r²SCAN+rVV10 predicts that a neutral vacancy on the Fe sublattice in FeCoHfSi2 (I-4m2) (25-atom cell, from the pure elements) has a defect formation enthalpy ΔHf of 0.7 eV.
PBEsol gives a neutral vacancy on the Rh sublattice in TiRh2Al (I4/mmm) (32-atom cell, from the pure elements) a defect formation enthalpy ΔHf of 2.5 eV.
WC predicts that a neutral V-on-Zn antisite in VMn2Zn (P4/mmm) (32-atom cell, from the pure elements) (remark: doubtful: it includes the strain energy of another functional's geometry) has a defect formation enthalpy ΔHf of 0.0 eV.
r²SCAN gives a neutral interstitial H atom in MgZnO2 (Pmc2_1) (32-atom cell, from the pure elements) a defect formation enthalpy ΔHf of 2.0 eV.
PBEsol gives a neutral As-on-Sb antisite (site 1 of 5) in In2Al4AsSb5 (P1) (24-atom cell, from the pure elements) a defect formation enthalpy ΔHf of -0.4 eV.
HSE06 predicts that a neutral vacancy on the Br sublattice in Tl2MnCl2Br4 (I4/mmm) (36-atom cell, from the pure elements) (remark: doubtful: it includes the strain energy of another functional's geometry) has a defect formation enthalpy ΔHf of -0.2 eV.
rVV10 gives a neutral S-on-Se antisite (site 3 of 3) in Hf2Zr2S5Se3 (Pm) (24-atom cell, from the pure elements) a defect formation enthalpy ΔHf of -0.6 eV.
PET-MAD-S 1.6 (machine-learned potential) gives a neutral vacancy on the P sublattice (next to 2 Ga and 2 In) in In3GaP4 (P-4m2) (32-atom cell, from the pure elements) a defect formation enthalpy ΔHf of 2.9 eV.
r²SCAN+SOC predicts that a neutral Ag interstitial in BaAg12 (C2/m) (26-atom cell, Ba-rich) (remark: doubtful: it includes the strain energy of another functional's geometry) has a defect formation enthalpy ΔHf of 1.0 eV.
PBEsol predicts that a neutral vacancy on the Cu sublattice in CsNa2CuO2 (I4/mmm) (30-atom cell, from the pure elements) has a defect formation enthalpy ΔHf of 1.4 eV.
rev-vdW-DF2 gives a neutral vacancy on the Al sublattice (4-fold site) in IrAl6Si2 (P31m) (27-atom cell, from the pure elements) (remark: doubtful: it includes the strain energy of another functional's geometry) a defect formation enthalpy ΔHf of 1.6 eV.
PET-OMat-S (machine-learned potential) predicts that a neutral As-on-S antisite (site 2 of 2) in La8As3PS4 (R-3m) (32-atom cell, from the pure elements) has a defect formation enthalpy ΔHf of 1.2 eV.
HSE06 predicts that a neutral Sc-on-La antisite (site 1 of 2) in La3Y2ScTe6 (C2/m) (36-atom cell, from the pure elements) (remark: doubtful: it includes the strain energy of another functional's geometry) has a defect formation enthalpy ΔHf of 1.7 eV.
r²SCAN+SOC gives a neutral interstitial Cu atom in Ga6N5Sb (Pm) (24-atom cell, from the pure elements) (remark: doubtful: it includes the strain energy of another functional's geometry) a defect formation enthalpy ΔHf of 2.7 eV.
PBEsol gives a neutral vacancy on the B sublattice (site 2 of 2) in huntite-type YbAl3B4O12 (40-atom cell, from the pure elements) a defect formation enthalpy ΔHf of 10.8 eV.
PBEsol gives a neutral vacancy on the Si sublattice (site 3 of 11) in Ge5Si11 (Cm) (32-atom cell, Ge-rich) (remark: doubtful: a label or description may not fit the structure that was computed) a defect formation enthalpy ΔHf of 2.5 eV.
rev-vdW-DF2 predicts that a neutral vacancy on the Cd sublattice (site 2 of 7) in Cd7HgS4Se4 (P1) (32-atom cell, from the pure elements) (remark: doubtful: it includes the strain energy of another functional's geometry) has a defect formation enthalpy ΔHf of 3.5 eV.
PBEsol gives a neutral Ga-on-Ti antisite in TiFe2Ga (Fm-3m) (32-atom cell, from the pure elements) a defect formation enthalpy ΔHf of 1.1 eV.
HSE06 gives a neutral W vacancy (next to 2 Ti and 6 W) in Ti3W5 (C2/m) (24-atom cell, W-rich) (remark: doubtful: it includes the strain energy of another functional's geometry) a defect formation enthalpy ΔHf of 3.9 eV.
r²SCAN+D3(BJ) gives a neutral vacancy on the In sublattice (5-fold site) in In2Ga2S3Se3 (Cm) (30-atom cell, from the pure elements) a defect formation enthalpy ΔHf of 3.1 eV.
LDA predicts that a neutral I self-interstitial in Cs4ClI3 (Cmmm) (32-atom cell, from the pure elements) (remark: doubtful: it includes the strain energy of another functional's geometry) has a defect formation enthalpy ΔHf of -0.3 eV.
r²SCAN+rVV10 predicts that a neutral vacancy on the Ni sublattice (site 1 of 2) in Ni6InSb (P-6m2) (24-atom cell, from the pure elements) has a defect formation enthalpy ΔHf of 0.8 eV.
HSE06 gives a neutral interstitial N atom in K2HfTaO6 (Fm-3m) (40-atom cell, from the pure elements) (remark: doubtful: it includes the strain energy of another functional's geometry) a defect formation enthalpy ΔHf of -1.0 eV.
HSE06 predicts that a neutral vacancy on the La sublattice in lanthanum vanadate (I4_1/a) (48-atom cell, from the pure elements) (remark: doubtful: it includes the strain energy of another functional's geometry) has a defect formation enthalpy ΔHf of 16.3 eV.